Simulation summary

α-cristobalite SiO2 cut along the (101) plane and hydroxylated to 4.9 Q³ Si–OH groups per nm², etch step (*O)3Si(CH3) + H2O(g) → (*O)2Si(CH3)(OH) + *OH (H2O breaking the Si-O back bond), simulation cell of 1.63 nm² by transition-state theory on HSE06-D3(BJ)//r2SCAN+rVV10 with a CCSD(T) cluster correction (remark: r2SCAN+rVV10 missed its lab check on barriers) → log10 of the rate of passage through the TS in s⁻¹ per free site from the gas-phase reactant at 1 Torr and 25 °C -26.0, log10 of the rate of passage through the TS in s⁻¹ per free site from the gas-phase reactant at 1 Torr and 250 °C -14.0, log10 of the rate of passage through the TS in s⁻¹ per free site from the gas-phase reactant at 1 Torr and 600 °C -7.5, common logarithm of the rate coefficient in s⁻¹ for crossing the barrier from the adsorbed state at 25 °C -24.4, common logarithm of the rate coefficient in s⁻¹ for crossing the barrier from the adsorbed state at 250 °C -9.0, common logarithm of the rate coefficient in s⁻¹ for crossing the barrier from the adsorbed state at 600 °C -0.8
Si(100)-(2×1):H with one H on each dimer atom, etch step H2O2(g) → H2O (near the surface, with no covalent bond to it) + O (on its neighbour Si and the site's own Si), with the surface's Si-Si (the named bond) parted (the first reaction of H2O2 near the Si-Si back bond of (*Si)2(*SiH)SiF), surface area of 1.18 nm² per cell by transition-state theory on RPBE//r2SCAN+rVV10 (remark: r2SCAN+rVV10 missed its lab check on barriers; another bond may react more easily) → lg(r/s⁻¹) per free surface site at 25 °C, starting from the gas at a pressure of 1 Torr -12.2, lg(r/s⁻¹) per free surface site at 250 °C, starting from the gas at a pressure of 1 Torr -6.2, lg(r/s⁻¹) per free surface site at 600 °C, starting from the gas at a pressure of 1 Torr -2.8
H-covered 4H-SiC(000-1) surface with steps one bilayer high, reaction SiCl2(g) + H* → SiHCl2* (insertion in a surface bond) at a surface Si atom at a step's edge, A = 2.62 nm² per surface cell by transition-state theory on r2SCAN+rVV10 (remark: not checked against measurements) → log rate (base 10, s⁻¹ per free site) with the gas at 1 Torr as the initial state, at 1100 °C 0.8, log rate (base 10, s⁻¹ per free site) with the gas at 1 Torr as the initial state, at 1350 °C 1.1, log rate (base 10, s⁻¹ per free site) with the gas at 1 Torr as the initial state, at 1600 °C 1.2, log10 of the rate coefficient in s⁻¹ for crossing the barrier out of the adsorbed state at 1100 °C 9.0, log10 of the rate coefficient in s⁻¹ for crossing the barrier out of the adsorbed state at 1350 °C 9.5, log10 of the rate coefficient in s⁻¹ for crossing the barrier out of the adsorbed state at 1600 °C 9.9
H-terminated Ge(001)-(2×1) except at the reaction site, reaction SiH2Cl2(g) → SiH2Cl* + Cl* (dissociative adsorption; SiH2Cl goes to the Ge atom and Cl to the Si atom) at the two atoms of one dimer (bare Ge and bare Si), A = 2.56 nm² per surface cell by transition-state theory on rev-vdW-DF2//r2SCAN+rVV10 (remark: r2SCAN+rVV10 missed its lab check on barriers; a barrierless path may exist) → log rate (base 10, s⁻¹ per free site) with the gas at 1 Torr as the initial state, at 300 °C 1.7, log rate (base 10, s⁻¹ per free site) with the gas at 1 Torr as the initial state, at 400 °C 1.6, log rate (base 10, s⁻¹ per free site) with the gas at 1 Torr as the initial state, at 500 °C 1.6, log10 of the rate coefficient in s⁻¹ for crossing the barrier out of the adsorbed state at 300 °C 10.0, log10 of the rate coefficient in s⁻¹ for crossing the barrier out of the adsorbed state at 400 °C 10.2, log10 of the rate coefficient in s⁻¹ for crossing the barrier out of the adsorbed state at 500 °C 10.4